Simulation summary

crystal  symmetry  functional  remark  result
Na₂CoS₂  Ibam  r2SCAN meta-GGA  -  gap slope with pressure -38.9 meV/GPa; calculated gap slope with log volume 1.45 eV; calculated least direct gap slope with log volume 1.63 eV; log moment slope with log volume 0.29; hydrostatic bulk modulus 37.1 GPa
Fe₇Sb₁₀O₁₈Cl₈  P1̄  r2SCAN+U+rVV10  -  gap slope with pressure -51.5 meV/GPa; calculated gap slope with log volume 1.58 eV; calculated least direct gap slope with log volume 1.53 eV; log moment slope with log volume 0.02; hydrostatic bulk modulus 30.7 GPa
RbAuSe₂  P4/mbm  r2SCAN+rVV10  -  gap slope with pressure -43.4 meV/GPa; calculated gap slope with log volume 1.07 eV; calculated least direct gap slope with log volume 0.32 eV; hydrostatic bulk modulus 24.5 GPa
Na₂Sn(BO₃)₂  R3̄  r2SCAN meta-GGA  -  gap slope with pressure 52.7 meV/GPa; calculated gap slope with log volume -4.80 eV; calculated least direct gap slope with log volume -4.69 eV; hydrostatic bulk modulus 91.1 GPa
paracostibite (cobalt antimony sulfide)  -  r2SCAN meta-GGA  -  gap slope with pressure -8.9 meV/GPa; calculated gap slope with log volume 1.03 eV; calculated least direct gap slope with log volume 0.89 eV; hydrostatic bulk modulus 116 GPa
C₇H₁₁MnN₅O₇  P1̄  r2SCAN+rVV10  -  gap slope with pressure -169 meV/GPa; calculated gap slope with log volume 2.92 eV; calculated least direct gap slope with log volume 2.92 eV; log moment slope with log volume 0.01; hydrostatic bulk modulus 17.3 GPa
arsenic triacetate  R3c  r2SCAN+rVV10  -  gap slope with pressure 2.4 meV/GPa; calculated gap slope with log volume -0.03 eV; calculated least direct gap slope with log volume 0.47 eV; hydrostatic bulk modulus 12.0 GPa
ScIn₂CrS₆  R3  r2SCAN meta-GGA  -  gap slope with pressure 11.2 meV/GPa; calculated gap slope with log volume -0.98 eV; log moment slope with log volume 0.41; hydrostatic bulk modulus 87.3 GPa
YTi(PO₄)₂  C2  r2SCAN+U  -  gap slope with pressure 4.7 meV/GPa; calculated gap slope with log volume -0.31 eV; calculated least direct gap slope with log volume 0.60 eV; log moment slope with log volume 0.11; hydrostatic bulk modulus 66.2 GPa
barium chromate(V)  Cc  r2SCAN+U  -  gap slope with pressure -3.7 meV/GPa; calculated gap slope with log volume 0.29 eV; calculated least direct gap slope with log volume 0.22 eV; log moment slope with log volume 0.14; hydrostatic bulk modulus 77.8 GPa
NiIrSbO₆  P4₂nm  r2SCAN+U  -  gap slope with pressure -5.1 meV/GPa; calculated gap slope with log volume 1.08 eV; calculated least direct gap slope with log volume 0.67 eV; log moment slope with log volume 0.32; hydrostatic bulk modulus 212 GPa
K₃Ir(CN)₆  Pbcn  r2SCAN meta-GGA  -  gap slope with pressure -22.7 meV/GPa; calculated gap slope with log volume 0.41 eV; calculated least direct gap slope with log volume 0.59 eV; hydrostatic bulk modulus 17.9 GPa
CsBiO2  C2/c  r2SCAN meta-GGA  -  gap slope with pressure -23.8 meV/GPa; calculated gap slope with log volume 0.45 eV; calculated least direct gap slope with log volume 0.48 eV; hydrostatic bulk modulus 19.1 GPa
Cs2KTbCl6  Fm-3m  r2SCAN+rVV10  4f levels left out  gap slope with pressure -2.7 meV/GPa; calculated gap slope with log volume 0.06 eV; calculated least direct gap slope with log volume 0.06 eV; hydrostatic bulk modulus 21.1 GPa
Ca3Zr2SnN6  C2/m  r2SCAN meta-GGA  -  gap slope with pressure -1.6 meV/GPa; calculated gap slope with log volume 0.27 eV; calculated least direct gap slope with log volume -0.16 eV; hydrostatic bulk modulus 167 GPa
Dy3CoGaS7  P63  r2SCAN meta-GGA  4f levels left out; 4f moments left out  gap slope with pressure -49.5 meV/GPa; calculated gap slope with log volume 3.34 eV; calculated least direct gap slope with log volume 3.34 eV; log moment slope with log volume -0.02; hydrostatic bulk modulus 67.4 GPa
RhSi₃P₂  P1  r2SCAN meta-GGA  -  gap slope with pressure 15.3 meV/GPa; calculated gap slope with log volume -1.93 eV; calculated least direct gap slope with log volume -2.20 eV; hydrostatic bulk modulus 126 GPa
AgAsS₂  C2/c  r2SCAN meta-GGA  -  gap slope with pressure -143 meV/GPa; calculated gap slope with log volume 2.97 eV; calculated least direct gap slope with log volume 1.88 eV; hydrostatic bulk modulus 20.8 GPa
Hf2FePtSb2  I-42d  r2SCAN meta-GGA  -  gap slope with pressure 7.3 meV/GPa; calculated gap slope with log volume -1.12 eV; calculated least direct gap slope with log volume -1.85 eV; hydrostatic bulk modulus 153 GPa
half-Heusler NbCoSn  -  r2SCAN meta-GGA  -  gap slope with pressure 5.1 meV/GPa; calculated gap slope with log volume -0.86 eV; calculated least direct gap slope with log volume -0.74 eV; hydrostatic bulk modulus 169 GPa
Sr₅N₂Se₂  C2/m  r2SCAN+rVV10  -  gap slope with pressure 32.7 meV/GPa; calculated gap slope with log volume -1.53 eV; calculated least direct gap slope with log volume -2.71 eV; hydrostatic bulk modulus 46.9 GPa
MgZn₂N₂  P3̄m1  r2SCAN meta-GGA  -  gap slope with pressure 30.6 meV/GPa; calculated gap slope with log volume -4.33 eV; calculated least direct gap slope with log volume -4.33 eV; hydrostatic bulk modulus 142 GPa
ZnInGaSe4  I-4  r2SCAN+rVV10  -  gap slope with pressure 40.0 meV/GPa; calculated gap slope with log volume -1.74 eV; calculated least direct gap slope with log volume -1.74 eV; hydrostatic bulk modulus 43.6 GPa
CsCaP₃O₉  Pnma  r2SCAN meta-GGA  -  gap slope with pressure 78.7 meV/GPa; calculated gap slope with log volume -2.54 eV; calculated least direct gap slope with log volume -2.88 eV; hydrostatic bulk modulus 32.3 GPa
Cu2ZrSe3  P21/m  r2SCAN+rVV10  -  gap slope with pressure -49.3 meV/GPa; calculated gap slope with log volume 1.27 eV; calculated least direct gap slope with log volume 0.85 eV; hydrostatic bulk modulus 25.8 GPa
C₂₀H₁₇F₅N₂O₂  P1  r2SCAN+rVV10  -  gap slope with pressure -31.9 meV/GPa; calculated gap slope with log volume 0.34 eV; calculated least direct gap slope with log volume 0.38 eV; hydrostatic bulk modulus 10.7 GPa
RbTiBr₃  P1̄  r2SCAN+U+rVV10  -  gap slope with pressure -76.3 meV/GPa; calculated gap slope with log volume 1.43 eV; calculated least direct gap slope with log volume 1.30 eV; log moment slope with log volume 0.18; hydrostatic bulk modulus 18.7 GPa
BaLaAgSe₃  Cmcm  r2SCAN+rVV10  -  gap slope with pressure -31.0 meV/GPa; calculated gap slope with log volume 1.40 eV; calculated least direct gap slope with log volume 0.30 eV; hydrostatic bulk modulus 45.0 GPa
Ba₇As₄O  C2/m  r2SCAN+rVV10  -  gap slope with pressure -46.8 meV/GPa; calculated gap slope with log volume 1.35 eV; calculated least direct gap slope with log volume 1.49 eV; hydrostatic bulk modulus 28.7 GPa
AgCrTiS₄  I2₁2₁2₁  r2SCAN meta-GGA  -  gap slope with pressure -31.1 meV/GPa; calculated gap slope with log volume 2.65 eV; calculated least direct gap slope with log volume 2.65 eV; log moment slope with log volume 0.43; hydrostatic bulk modulus 85.2 GPa
Sr2CuIrO6  I4/m  r2SCAN meta-GGA  -  gap slope with pressure -7.5 meV/GPa; calculated gap slope with log volume 1.03 eV; calculated least direct gap slope with log volume 1.10 eV; log moment slope with log volume 0.15; hydrostatic bulk modulus 137 GPa
NH₄FePO₄·H₂O  Pc  r2SCAN+U+rVV10  -  gap slope with pressure 73.6 meV/GPa; calculated gap slope with log volume -3.86 eV; calculated least direct gap slope with log volume -3.89 eV; log moment slope with log volume 0.02; hydrostatic bulk modulus 52.5 GPa